compound  space group  system  method  remark  result
an isolated pair of neutral Lu and Ta atoms  -  lowest electronic state found, relative to the separate atoms  scalar-relativistic LDA  not checked against measurements; lacks spin-orbit coupling, which matters here  interaction energy (1.8 Å apart) 1.923 eV; interaction energy (2 Å apart) -1.385 eV; interaction energy (2.2 Å apart) -2.452 eV
N₂O(ads) → N₂(ads) + O(ads) on acetylacetonate-covered Ru(0001) (2.5 ligands/nm²)  -  1.59 nm² cell, acac: acetylacetonate  RPBE//rev-vdW-DF2  the clean surface's value is doubtful; the clean surface's cell may differ in width  energy of the transition state less that on the clean surface, both relative to the gas 0.11 eV
alpha-Al2O3  R-3c  F on O's site next to Zr on Al's site, charge -2  DFT-r2SCAN  -  Bader charge of Al (one atom 1.9 Å from the defect's centre) 2.04 e; Bader charge of Al (one atom 2.2 Å from the defect's centre) 2.30 e; Bader charge of O (one atom 2.3 Å from the defect's centre) -1.59 e; Bader charge of O (one atom 2.5 Å from the defect's centre) -1.63 e; Bader charge of Al (one atom 2.5 Å from the defect's centre) 1.92 e; Bader charge of O (one atom 2.6 Å from the defect's centre) -1.62 e
HCOOH(ads) → COOH(ads) + H(ads) on acetylacetonate-covered Rh(111) (1.9 ligands/nm²)  -  1.57 nm² cell, acac: acetylacetonate  optB88-vdW//rev-vdW-DF2  the same calculation in rev-vdW-DF2 missed its lab check on clean surfaces' barriers; the clean surface's value is doubtful; the clean surface's cell may differ in width  energy of the transition state less that on the clean surface, both relative to the gas -0.12 eV
3C-SiC  F-43m  Co on Si's site, 3C polytype, charge -1, spin 2, about D2d symmetry, nucleus: Si with 4 C at 1.85 to 1.90 Å, 3.07 Å from the atom with the most spin, mean of 4 alike  DFT-HSE06  the isotropic part lacks core polarization  principal ²⁹Si hyperfine value (smallest in size) -3.79 MHz; principal ²⁹Si hyperfine value (middle in size) -4.06 MHz; principal ²⁹Si hyperfine value (largest in size) -6.05 MHz
a-In–Ga–Zn–O with cation ratio In:Ga:Zn = 1:2:1  -  Ga atom (bonded to 4 O; 2.70 Å from the defect) at interstitial H (charge +1; as a hydroxyl; nearest metals Ga at 2.4 Å, Ga at 2.5 Å, In at 2.6 Å, Ga at 2.7 Å and In at 3.0 Å)  HSE06 on r²SCAN geometries  such values missed their lab check; a learned potential made the glass  quadrupole coupling C_Q of ⁷¹Ga -18.2 MHz
2H-WS2 (P63/mmc) with Te on 1% of the S sites (3.7×10²⁰ cm⁻³)  -  bulk layered crystal, periodic array of neutral dopants, at the undoped r2SCAN+rVV10 lattice, no spin-orbit coupling  r²SCAN on r²SCAN+rVV10 geometries  not checked against measurements  number of free carriers per dopant in the host's bands 0.00
TiSi  Pnma  free-standing 1.45 nm thick (010) film, 8 atomic layers, 300 K, current along [100]  PBEsol on rescaled r²SCAN geometries  not checked against measurements  ballistic conductance per width (Fermi level shifted by -0.2 eV) 5.80 G₀/nm; ballistic conductance per width (Fermi level shifted by -0.1 eV) 4.22 G₀/nm; ballistic conductance per width (Fermi level shifted by +0.1 eV) 4.13 G₀/nm; ballistic conductance per width (Fermi level shifted by +0.2 eV) 5.04 G₀/nm
θ-TaN(0001), with a full layer of NH in the places of the next N  -  band of the antisymmetric Ta-N stretch of NH bonded to three Ta (mixed with the skeletal bend at NH bonded to three Ta; the higher in wavenumber of 2 such; 7 modes per cell), A_cell = 0.9 nm²  r²SCAN+rVV10  such values missed their lab check in r2SCAN+rVV10; an idealized termination  harmonic wavenumber of the band's lowest mode 502 cm-1; harmonic wavenumber of the band's highest mode 509 cm-1
amorphous SiO₂ with 4.1 OH/nm²  -  band of the O-H stretch of hydrogen-bonded OH bonded to Si (the higher in wavenumber of 2 such; one mode per cell) at the reacting site before the step O-H* + SiMe3(NEt2) → O-SiMe2(NEt2)* + CH4, A_cell = 1.5 nm²  r²SCAN+rVV10  such values missed their lab check in r2SCAN+rVV10; one small patch, and a learned potential made the glass; rough for a hydrogen-bonded group  anharmonic wavenumber (Morse estimate) 3388 cm-1
the reaction WF6* → WF5* + F* on Si-terminated tetragonal WSi2(112) precovered with 14.5 Si per nm²  -  1.24 nm² cell  RPBE//rev-vdW-DF2  the search may have missed a lower arrangement of the layer; the saddle is mainly another motion than the bond's breaking  energy of the transition state relative to the gas-phase reactant 0.35 eV
gaseous GaHF  -  name: fluorohydridogallium  binary-encounter-Bethe (BEB) theory on G0W0 levels//ωB97X-D3(BJ)  not checked against measurements  electron-impact ionization rate coefficient (Maxwellian electrons, kT = 2 eV) 1.4e-16 m³/s; electron-impact ionization rate coefficient (Maxwellian electrons, kT = 3 eV) 1e-15 m³/s; electron-impact ionization rate coefficient (Maxwellian electrons, kT = 5 eV) 6e-15 m³/s; electron-impact ionization rate coefficient (Maxwellian electrons, kT = 10 eV) 3.1e-14 m³/s
Al₂Au  Fm3̄m  La diffusing by the vacancy mechanism, Al-substitutional, in a pair with V_Al, rich limits at Δμi = 0 or zero vacancy formation energy, whichever is reached first, without other compounds  RPBE on r²SCAN geometries  the same calculation in r2SCAN missed its lab check; an upper bound; diffusion in real samples may be far faster  activation energy of diffusion with equilibrium vacancies (Au-rich) 0.45 eV; activation energy of diffusion with equilibrium vacancies (Al-rich) 1.08 eV
reaction vtms* → Si(CH3)3* + CH2CH* on Al/Cu-terminated θ-CuAl2(101)  -  vtms: vinyltrimethylsilane, SiC5H12  r²SCAN+rVV10//rev-vdW-DF2  not checked against measurements  reaction energy (each species adsorbed separately) -0.11 eV
NiAl  Pm-3m  Ca migration by the vacancy mechanism, on Al's site, paired with a vacancy of Al  RPBE on r²SCAN geometries  not checked against measurements; activation energies built on it missed their lab check  migration barrier (in all three dimensions) 2.08 eV; top of the highest hop in which the guest moves (above the lowest guest-vacancy pair) 2.08 eV
monoclinic ZrO2  P21/c  N on O's site next to Ti on Zr's site, charge 0, spin 1/2, on the O site with 3 Zr at a mean 2.09 Å, about C1 symmetry, nucleus: Zr with 6 O at 2.03 to 2.28 Å and 1 N at 2.24 Å, 2.24 Å from the atom with the most spin  DFT-HSE06  not checked against measurements; this charge is never the stable one  quadrupole coupling eQVzz/h of ⁹¹Zr -28.2 MHz; field-gradient asymmetry η 0.37
C substituting for O together with added H near the amorphous SiO₂/amorphous InGaZnO₄ interface (structural model 2)  -  depth in a-InGaZnO₄ = 6.6 Å, relative to interface 1  DFT-r2SCAN  one site in one model; one charge is only metastable; the defect moves or rebonds away from this site; a nearby site is lower; a lower state of another sort isn't counted; includes a wider rearrangement of the stack; an unsure charge correction; its depth differs with its charge; the same calculation in HSE06 missed its lab check  transition level above valence band of amorphous InGaZnO4 (+4/+3) 5.12 eV
zinc-blende CdTe  F-43m  Pb on Cd's site, net spin 1 μB at charge +1 and 0 μB at charge 0  DFT-HSE06  such values missed their lab check  relaxation energy (charge +1, from the geometry of charge 0) 0.20 eV; Huang Rhys factor (charge +1, from the geometry of charge 0) 16; effective phonon energy (charge +1, along the +1/0 configuration coordinate) 12 meV; relaxation energy (charge 0, from the geometry of charge +1) 0.22 eV; Huang Rhys factor (charge 0, from the geometry of charge +1) 17; effective phonon energy (charge 0, along the +1/0 configuration coordinate) 12 meV
amorphous InGaO_x (In/Ga = 1/5)  -  O atom (neighbours Ga at 1.89 Å (which has 4 O), Ga at 1.92 Å (4 O), Ga at 1.96 Å (4 O); H at 2.20 Å; 1.86 Å from the defect) at an O vacancy holding one H (charge +1; as H on metal; the missing O was bonded to 3 Ga; nearest metals Ga at 1.8 Å, Ga at 1.9 Å, Ga at 2.2 Å, Ga at 3.6 Å and Ga at 3.8 Å)  DFT-r2SCAN  such values missed their lab check; a learned potential made the glass  quadrupole coupling C_Q of ¹⁷O 5.87 MHz; field-gradient asymmetry η 0.21
As vacancy in the interfacial region of pseudomorphic In₀.₅Ga₀.₅As on InP(001)  -  3.7 Å deep in In₀.₅Ga₀.₅As from interface 1, site coordinated by 2 Ga and 2 In  DFT-HSE06  one site in one model; one charge is only metastable; not converged with the cell's size; this method missed its lab check; includes rebonding  mass-weighted displacement ΔQ between the charge states (+1/-1) 12.3 amu^½ Å
monolayer of ZrS₂ atop a polar In₂Te₃ monolayer isostructural with α-In₂Se₃  -  2×2 overlayer on a (√3×√3)R30° polar substrate strained to fit, octahedral side up, substrate P↓ (away from ZrS₂)  r²SCAN+rVV10  not checked against measurements  valence band offset (ZrS2's edge minus the polar layer's) -1.020 eV; valence band edge of ZrS2 relative to the vacuum below the polar layer -5.654 eV; conduction band offset (ZrS2's edge minus the polar layer's) -0.379 eV; conduction band edge of ZrS2 relative to the vacuum below the polar layer -4.138 eV
transition state for protolytic elimination of CH₃CHCH₂ from Co(CH₂CHCH₂)(CO)₃ + (CH₃)₃CNH₂ to form Co((CH₃)₃CNH)(CO)₃ in the gas phase  -  on the triplet surface  ωB97X-D3(BJ)  -  Co-C distance (breaking bond) 2.77 Å; Co-C Mayer bond order (breaking bond) 0.36; H-N distance (breaking bond) 1.31 Å; H-N Mayer bond order (breaking bond) 0.41; Co-N distance (forming bond) 2.01 Å; Co-N Mayer bond order (forming bond) 0.56
Ga₂O₃ with an amorphous structure  -  O atom (bonded to 3 Ga at 1.86 to 2.02 Å) (the higher in coupling of 2 such), sample 6, generated by quenching, no defect introduced  HSE06 on r²SCAN geometries  such values missed their lab check; a learned potential made the glass  quadrupole coupling C_Q of ¹⁷O 6.13 MHz
uncovered wz-ZnO(101̄0) slab  -  band of the Zn-O stretch of O bonded to Hf and three Zn (mixed with the motion of the slab's own bonds; one mode per cell) at the reacting site after the step HfCl4 → HfCl3* + Cl*, A_cell = 1.3 nm²  rev-vdW-DF2  not checked against measurements; the product may have lower forms; less sure, as it couples to atoms that were held  infrared intensity (per cell, field normal to the surface) 0.1 km/mol